Computed values

| Crystal | Symmetry | Case | Functional | Remark | Result |
|---|---|---|---|---|---|
| o-HfO₂ | Pca2₁ | Si-vacancy pair (SiHf–VO), charge -1, spin 1/2, on the O site with 3 Hf at a mean 2.10 Å, about C1 symmetry, nucleus: O with 1 Si at 1.75 Å and 2 Hf at 2.08 to 2.24 Å, 1.75 Å from the atom with the most spin | HSE06 | the electron may be partly the host's own; the sign means little, as η is near 1 | ¹⁷O quadrupole coupling constant -2.94 MHz; EFG asymmetry parameter η 0.97 |
| monoclinic O₂Zr | - | Nb-Sr pair (NbZr–SrZr), charge -2, spin 1/2, about C1 symmetry, nucleus: O with 3 Zr at 2.07 to 2.34 Å and 1 Nb at 2.29 Å, 2.29 Å from the atom with the most spin | r2SCAN on HSE06 geometries | the sign means little, as η is near 1 | ¹⁷O quadrupole coupling constant -1.19 MHz |